DFT results

Crystal & Case & Method & Remark & Result \\
\hline
CH2F2 on θ = 0.25 ML O (hcp hollows, 2×2) on Ru(0001) & adsorbed without dissociation, 0.99/nm² & r²SCAN+rVV10 & - & Bader charge on the adsorbate (net, positive for electron loss) 0.00 e; adsorption-induced work function change -0.19 eV \\
MoF5 adsorbed on the Mo(110) surface precovered with 7.1 × 10^14 F atoms/cm² & simulation cell of 1.12 nm² in the surface plane & rev-vdW-DF2 & the layer rearranges into a higher form than its reference, and a lower one may exist; it may split as it lands & Bader charge on the adsorbate (net) -1.41 e; work function change upon adsorption, ΔΦ 0.76 eV; highest unscaled harmonic adsorbate frequency ω_max 608 cm-1 \\
CF3 on low-cristobalite SiO2(101) with OSiMe3 and OH densities of 2.4 and 2.4 per nm², respectively & adsorbed without dissociation, 0.61/nm² & r²SCAN+rVV10 & one of several forms of this termination; at best metastable, as a reacted form is lower in r2SCAN+rVV10 & Bader charge on the adsorbate (net, positive for electron loss) -0.03 e; E_vac(after adsorption) − E_vac(before adsorption) 0.05 eV; absolute Hirshfeld spin moment of the adsorbate 0.96 Bohr magnetons \\
RhI adsorbed on Rh(111) & - & rev-vdW-DF2 & - & Bader charge on the adsorbate (net) 0.03 e; ΔΦ upon adsorption (1 adsorbate per 1.01 nm²) -0.61 eV; highest unscaled harmonic adsorbate frequency ω_max 176 cm-1 \\
SiMe4 adsorbed on Si(100)-(2×1), with one OH and one H on each dimer, and every OH on the same side of the row & adsorbed without dissociation, 0.85/nm² & r²SCAN+rVV10 & - & Bader charge on the adsorbate (net, positive for electron loss) 0.01 e; E_vac(after adsorption) − E_vac(before adsorption) -0.07 eV \\